DFT results

1. interstitial Cu at the Σ5 (210)[001] symmetric tilt grain boundary in diamond-cubic Si, charge state q = +1, one solute per 0.99 nm² of boundary: DD-PBE0 (remark: not checked against measurements; no finite-size charge correction) E_seg at the most stable segregation site, relative to an interstitial site in bulk Si (negative if bound) -0.48 eV